We ran HSE on BeGeN2 [Pmc21] and found that its complexity factor of the electrons in HSE06 is 1, its electron mass in HSE06, in the lightest direction is 0.26 mₑ, its electron mass in HSE06, in the heaviest direction is 0.38 mₑ, its least vertical distance from the electrons' band to the next, near its edge, in HSE06 is 1.27 eV, its assured complexity factor of the electrons in HSE06 is 1 and its assured density-of-states mass of the electrons in HSE06 is 0.31 mₑ. When zinc(II) sulfate [P212121, no. 19] is calculated with HSE, the complexity factor of the electrons in HSE06 is 1, the electron mass in HSE06, in the lightest direction is 0.46 mₑ, the electron mass in HSE06, in the heaviest direction is 0.51 mₑ, the least vertical distance from the electrons' band to the next, near its edge, in HSE06 is 1.93 eV, the assured complexity factor of the electrons in HSE06 is 1 and the assured density-of-states mass of the electrons in HSE06 is 0.48 mₑ. When zinc metagermanate ilmenite is calculated with HSE, the complexity factor of the electrons in HSE06 is 1, the electron mass in HSE06, in the lightest direction is 0.27 mₑ, the electron mass in HSE06, in the heaviest direction is 0.28 mₑ, the assured complexity factor of the electrons in HSE06 is 1, the assured density-of-states mass of the electrons in HSE06 is 0.27 mₑ and the least vertical distance from the electrons' band to the next, near its edge, in HSE06, up to 5 eV is 3.80 eV.